DFT results

According to r2SCAN, Lu2ThO4F2 (space group P-3m1) has a net magnetization of 0.00 μB/atom.
According to r2SCAN, YWN3 (space group Ama2) has a net magnetization of 0.00 μB/atom.
According to r2SCAN, SrCu5Ge3 (space group Cmcm) has a net magnetization of 0.00 μB/atom.
According to r2SCAN, KPbVO4 (space group Ama2) has a net magnetization of 0.00 μB/atom.
According to r2SCAN, LuHgBr3 (space group Pm-3m) has a net magnetization of 0.00 μB/atom.
At the r2SCAN+U level, NiMnI4 (space group Imma) shows a net magnetization of 0.00 μB/atom.
At the r2SCAN+D4 level, SiHIF2 (space group P21) shows a net magnetization of 0.00 μB/atom.
At the rev-vdW-DF2 level, Na2ZrS3 (space group Immm) shows a net magnetization of 0.00 μB/atom.
At the r2SCAN level, LaGa (space group Pnma) shows a net magnetization of 0.00 μB/atom.
According to r2SCAN, CeRhZn (space group Pnma) (remark: the magnetic order is undecided) has a net magnetization of 0.27 μB/atom.
At the PBE level, TmCuAs2 (space group P4/nmm) (remark: 4f moments left out) shows a net magnetization of 0.00 μB/atom.
According to HSE06, LiV4O8 (space group P1) has a net magnetization of 0.38 μB/atom.
According to r2SCAN+rVV10, MgCoAl2 (space group P2_1/c) has a net magnetization of 0.00 μB/atom.
According to r2SCAN, EuIr2P2 (space group P4/nmm) has a net magnetization of 0.00 μB/atom.
At the r2SCAN level, Au4Al (space group P4/m) shows a net magnetization of 0.00 μB/atom.
At the PBE level, Ag2HgF12 (space group R-3) shows a net magnetization of 0.00 μB/atom.
At the r2SCAN level, ZrBe2P2 (space group P6_3/mmc) shows a net magnetization of 0.00 μB/atom.
At the HSE06 level, Fe2MoO4 (space group P4122) shows a net magnetization of 0.00 μB/atom. In experiments on Fe2MoO4 (inverse spinel, Fd-3m), the saturation moment per atom is 0.0257 μB (0 K).
At the r2SCAN+U level, Fe3VO7 (space group R3m) shows a net magnetization of 0.00 μB/atom.
At the r2SCAN level, Cs4RaU3O12 (space group Im-3) shows a net magnetization of 0.00 μB/atom.
According to r2SCAN+rVV10, CsK(ClO4)2 (space group R-3m) has a net magnetization of 0.00 μB/atom.
According to r2SCAN, Cs2TlAlF6 (space group Fm-3m) has a net magnetization of 0.00 μB/atom.
At the r2SCAN level, Ta3WC4 (space group P3m1) shows a net magnetization of 0.00 μB/atom.
According to r2SCAN+rVV10, CdV2SBr4 (space group P-3m1) has a net magnetization of 0.00 μB/atom.